r2SCAN gives monoclinic Sn8Au2Pd3Co (space group Pm, #6) an average distance from the Co site to its 8 nearest neighbors of 2.662 angstrom.